Computed values

clean Si(111)-2×2 with adatoms, band of the bend of SiH bonded to three Si (2 modes per cell) at the reacting site after the step GeH4(g) → GeH3* + H* (at an adatom and the nearest rest atom (bare Si and bare Si)), slab model with a cell area of 1.5 nm² | r²SCAN+rVV10 (remark: the product may have lower forms) | harmonic wavenumber of the band's lowest mode: 625 cm-1 | harmonic wavenumber of the band's highest mode: 630 cm-1